Computed values

We ran MACE-MPA-0 (machine-learned potential) on trigonal cadmium manganese selenide CdMn3Se4 (P3m1) ((0001) biaxial strain, ε = +1.6%) and found that its E(ε) − E(0) is 3.031 meV/atom and its average in-plane normal stress (+ tensile, − compressive) is 1.096 GPa. We ran SevenNet-l3i5 (machine-learned potential) on rhombohedral magnesium aluminum gallium oxide Mg3AlGaO6 (R3m) and found that its elastic tensor component C44 is 53.51 GPa, its ν_H is 0.356, its longitudinal wave speed c_L in a polycrystal is 7.697 km/s, its polycrystalline shear wave velocity is 3.636 km/s and its elastic Debye temperature θ_D is 545.3 K.